Calculated properties

- a-InZnOx (In:Zn = 78:22): r2SCAN meta-GGA (remark: a learned potential made the glass) low-frequency dielectric constant 15.6
- amorphous Al50Ta50 oxide: r2SCAN meta-GGA (remark: a learned potential made the glass) low-frequency dielectric constant 11.7